First-principles data

InCu2ScO4 [#12] by r2SCAN -> minimum first-shell coordination distance d_min of In 2.176 Å, maximum distance from In to its first-shell neighbors 2.196 Å